Calculated properties

Formula & Space group & Case & Theory & Atomic volume [A^3/atom] \\
\hline
FePt2Mn & Pmmm & -1% uniaxial strain along [010] & DFT-PBEsol & 14 \\